First-principles data

Compound & Space group & System & Functional & Result \\
\hline
AlIn$_2$N$_6$Sc$_3$ & P$\bar{3}$m1 & - & PET-OMAD-S (machine-learned potential) & lowest ω$_{opt}$(Γ) (< 0 if imaginary) 73.22 cm⁻¹; Tr(κ$_L$)/3 at room temperature 8.036 W/(m K); in-plane (⊥ c) lattice thermal conductivity at room temperature 8.982 W/(m K); κ$_L$,c(300 K) 6.145 W/(m K); average lattice thermal conductivity of the isotopically pure crystal at room temperature 8.041 W/(m K) \\
CHfTi & Fmmm & - & DFT (PBEsol) & lowest ω$_{opt}$(Γ) (< 0 if imaginary) 93.40 cm⁻¹ \\
Hf$_3$SSe$_7$Ti & P3m1 & - & rVV10 & lowest ω$_{opt}$(Γ) (< 0 if imaginary) 15.42 cm⁻¹ \\
MoN$_2$Zn & P6$_3$/mmc & - & DFT (r2SCAN) & lowest ω$_{opt}$(Γ) (< 0 if imaginary) 71.72 cm⁻¹; Tr(κ$_L$)/3 at room temperature 14.63 W/(m K); in-plane (⊥ c) lattice thermal conductivity at room temperature 18.75 W/(m K); κ$_L$,c(300 K) 6.401 W/(m K); average lattice thermal conductivity of the isotopically pure crystal at room temperature 15.98 W/(m K) \\
In$_2$LuZr$_3$ & P$\bar{3}$m1 & - & PET-OMat-S (machine-learned potential) & lowest ω$_{opt}$(Γ) (< 0 if imaginary) 60.83 cm⁻¹ \\
BiI$_2$PSe$_2$ & Pm & - & rVV10 & lowest ω$_{opt}$(Γ) (< 0 if imaginary) -96.01 cm⁻¹ \\
MgSSeZn & P1 & +2.4% (001) biaxial strain, out-of-plane dimension fixed & DFT (r2SCAN) & lowest ω$_{opt}$(Γ) (< 0 if imaginary) 65.39 cm⁻¹; mean electronic dielectric constant ε$_∞$ 5.165; n$_{avg}$ (long-wavelength limit, mean over directions) 2.272 \\
AgCu$_3$ & I4/mmm & at the lattice parameters of Cu$_3$In & PET-MAD-S 1.6 (machine-learned potential) & lowest ω$_{opt}$(Γ) (< 0 if imaginary) 100.7 cm⁻¹ \\